When strontium tantalum fluoride (SrTaF7) (P21/m) is calculated with r²SCAN0, the formation energy per atom is -3.92 eV per atom.
When AgSbS16F6 (C2/c) is calculated with r²SCAN+rVV10, the formation energy per atom is -0.77 eV per atom.
We ran DFT (r2SCAN) on the Fe-Al compound Fe8Al (I4/mmm) and found that its formation energy per atom is -0.06 eV per atom.
When indium aluminum phosphide (In2AlP3) (I-4m2) is calculated with r²SCAN+rVV10, the formation energy per atom is -0.46 eV per atom.
We ran hybrid DFT (HSE06) on CdCu2SiTeS3 (Cm) and found that its formation energy per atom is -0.54 eV per atom.
We ran r²SCAN+rVV10 on Hf2NbIn (P4/mmm) and found that its formation energy per atom is -0.19 eV per atom.
When ordered TiGe0.25Si1.75 (I212121) is calculated with DFT (r2SCAN), the formation energy per atom is -0.50 eV per atom.
When barium cerium silver sulfide (Ba2CeAg2S5) (C2/m) is calculated with r²SCAN+rVV10, the formation energy per atom is -1.70 eV per atom.
We ran r²SCANh on SmSbO4 (P-1) and found that its formation energy per atom is -2.61 eV per atom.
We ran DFT (r2SCAN) on Cu2GeTe2Se (Cmc21) and found that its formation energy per atom is -0.14 eV per atom.
We ran rev-vdW-DF2 on calcium sulfide (Ca4S3) (R-3m) and found that its formation energy per atom is -1.94 eV per atom.
When RbGeH (P21/m) is calculated with DFT (r2SCAN), the formation energy per atom is -0.22 eV per atom.
We ran DFT (r2SCAN) on MnZr4P6O24 (R-3) and found that its formation energy per atom is -2.90 eV per atom.
We ran hybrid DFT (HSE06) on mercury beryllium telluride (HgBeTe2) (I-42d) and found that its formation energy per atom is -0.37 eV per atom.
When spinel Rh2CdO4 is calculated with HSEsol, the formation energy per atom is -1.09 eV per atom.
When calcium niobium oxide (Ca3Nb2O8) (Cmce) is calculated with hybrid DFT (HSE06), the formation energy per atom is -3.01 eV per atom.